Simulation summary

Calculations on Cr3SnN in P-4m2 with r2SCAN yield an αV/3 at 300 K of 11.2 ppm/K, a mean αL (300–1000 K) of 12.3 ppm/K, a direction-averaged linear thermal expansivity at 300 K from a full quasi-harmonic calculation of 11.8 ppm/K, a thermal expansivity due to electrons of -0.1 ppm/K, a mode-averaged Grüneisen parameter ⟨γ⟩ at T = 300 K of 1.40 and a thermal pressure coefficient at 300 K of 3.7 MPa/K.